Formula, Space group, Case, experiment, Method, Remark, Result
MgSnO3, Cmcm, -, "MgSnO3 (phase not stated): optical gap 3.38 eV (film, direct allowed, spray-deposited from 1:1 Mg:Sn solution, annealed at 500 C, Tauc plot)", HSE06 hybrid DFT, -, calculated band-gap energy 3.7 eV
Sr2RuH6, #225, "ε_biax = +3% in the (001) plane, all other strains zero", -, DD-r2SCANH, -, calculated Eg^dir 4.638 eV
BaSiSe3, #12, -, -, MACE-MPA-0 (machine-learned potential), -, formation enthalpy -1.1 eV/atom
WPtCu, #187, -, -, PET-OMAD-S (machine-learned potential), without LO-TO splitting, ω_max(Γ) 266 cm^-1